1. SnGe6Si (I-4, No. 82): PET-OMat-S (machine-learned potential) volume 24.8 Å³/atom